First-principles data

r2SCAN meta-GGA run on tetragonal ordered Pd₃Sn₀.₇₅Ge₀.₂₅ [P4/mmm, no. 123] finished: ε_1 at 633 nm = -12, imaginary part of the dielectric function at 633 nm = 39
r2SCAN meta-GGA run on monoclinic Ca₄Au₅Zn₂ [P2/m, no. 10] finished: ε_1 at 633 nm = -10, imaginary part of the dielectric function at 633 nm = 11
r2SCAN meta-GGA run on orthorhombic Mg₂Ag₈Al [Immm, no. 71] finished: ε_1 at 633 nm = -20, imaginary part of the dielectric function at 633 nm = 6.7
r2SCAN meta-GGA run on orthorhombic Ti₄RuIr₃ [Fmmm, no. 69] finished: ε_1 at 633 nm = 17, imaginary part of the dielectric function at 633 nm = 23
r2SCAN meta-GGA run on Pd8Au2Ge [C2/m] finished: ε_1 at 633 nm = -10, imaginary part of the dielectric function at 633 nm = 19
r2SCAN meta-GGA run on Ta2Nb3 [Fmmm] finished: ε_1 at 633 nm = -2.4, imaginary part of the dielectric function at 633 nm = 12
r2SCAN meta-GGA run on rhombohedral Ba₃Pd₇Pt₂ [R3̄m, no. 166] finished: ε_1 at 633 nm = 3.0, imaginary part of the dielectric function at 633 nm = 21
r2SCAN meta-GGA run on monoclinic NiPdGa [Cm, no. 8] finished: ε_1 at 633 nm = -7.4, imaginary part of the dielectric function at 633 nm = 21